Calculated properties

MgO in Fm-3m, Zr on Mg's site, charge +1, spin 1/2, about D4h symmetry / HSE06 / total spin population on the Mg atoms 0.05 electrons / total spin population on the O atoms 0.26 electrons / total spin population on the Zr atoms 0.69 electrons